We ran r²SCAN+U shifted to the HSE06 gap on double perovskite NbCrSr₂O₆ and found that its refractive index n (λ → ∞) is 2.16, its electronic contribution to the dielectric constant is 4.69, its n at 589 nm is 2.23, its Abbe's number is 23, its energy at which direct absorption first reaches 1 per micrometre is 4.36 eV and its calculated excess of the optical onset over the energy gap is 1.09 eV. We ran hybrid DFT (HSE06) on orthorhombic TaCa₂N₃ (space group Cmc2₁, no. 36) and found that its calculated smallest valence-to-conduction band separation at the same k-point is 4.16 eV, its calculated band gap including spin-orbit coupling is 4.04 eV and its calculated smallest direct gap including spin–orbit coupling (SOC) is 4.09 eV. When trigonal SnThI₆ (space group P3̄1c, no. 163) is calculated with r²SCAN+rVV10, the electron DOS effective mass is 2.1 m_0, the effective conduction band density of states (300 K) is 7.8e+19 per cm³, the energy offset of the second conduction band from the first is 0.10 eV, the effective hole mass is 0.47 m_0, the valence-band density-of-states effective mass is 0.44 m_0 and the N_v at room temperature is 7.4e+18 per cm³. When tetragonal BiGa₃Pd₄Sr₂ (space group P4̄m2, no. 115) is calculated with DFT (r2SCAN), the unscreened Drude plasma frequency ħω_p is 4.36 eV, the smallest principal Drude plasma energy ħω_p is 2.82 eV, the lowest plasmon energy ħω_pl is 11.94 eV, the localized surface plasmon resonance quality factor −ε_1/ε_2 at 633 nm is 1.3, the solar absorptance of an opaque sample is 31 % and the visible light transmission (VLT) through a 10 nm film is 41 %. We ran hybrid DFT (HSE06) on triclinic RbCs₂IF₆ (space group P1̄, no. 2) and found that its calculated energy gap is 4.89 eV. When orthorhombic Zn₆AuRh (space group Fmmm, no. 69) is calculated with DFT (r2SCAN), the Rh 4d PDOS at E_F (states/eV/Rh atom) is 0.50, the Au 5d PDOS at E_F (states/eV/Au atom) is 0.069 and the Zn 3d PDOS at E_F (states/eV/Zn atom) is 0.009. We ran DFT (r2SCAN) on SrFeIO6 (space group P312) and found that its strontium electric field gradient (V_zz) is -4.55 ×10²¹ V/m², its electric field gradient asymmetry η at the strontium nucleus is 0.00, its abs(C_Q) for Sr is 33.6 MHz, its Sr NQR frequency ν_NQR (highest line) is 5.60 MHz, its iron electric field gradient (V_zz) is 2.89 ×10²¹ V/m² and its electric field gradient asymmetry η at the iron nucleus is 0.02. When orthorhombic Zn₅Au₄Ca₂ (space group Fmmm, no. 69) is calculated with DFT (r2SCAN), the calcium electric field gradient (V_zz) is 4.28 ×10²¹ V/m², the electric field gradient asymmetry η at the calcium nucleus is 0.11, the abs(C_Q) for Ca is 4.22 MHz and the Ca NQR frequency ν_NQR (highest line) is 0.903 MHz. When trigonal NpAgKBr₆ (space group P3̄1c, no. 163) is calculated with r²SCAN+U, the average volume per atom is 36.5 Å³/atom. When monoclinic VO₅I (space group Cc, no. 9) is calculated with r²SCAN+rVV10, the distance to the convex hull is 33 meV atom⁻¹, the atomization energy per atom is 4.31 eV atom⁻¹, the mass per unit volume is 4.51 g cm⁻³ and the E_form (SOC) is -1.356 eV atom⁻¹. When hexagonal CuMnMg₁₄ (space group P6̄m2, no. 187) is calculated with DFT (r2SCAN), the ρλ along the worst axis is 16.3 ×10⁻¹⁶ Ω m² and the transport spin polarization P_t is 26 %. We ran DFT (r2SCAN) on orthorhombic PdNiHf (space group Amm2, no. 38) and found that its imaginary part of the interband dielectric function at 3 eV is 15 and its imaginary part of the interband dielectric function at 5 eV is 12.